Calculated properties

Task: estimate the r2SCAN result for triclinic NbSrTe5W (P1, No. 1).
Answer: average volume per atom 31 Å³/atom

Q: What does diffusion Monte Carlo on cohesion (with LDA's fixed nodes, against r2SCAN+rVV10) give for Ca4P2Te (I-42d)?
A: The DMC correction to the cohesive energy is -0.35 eV atom⁻¹.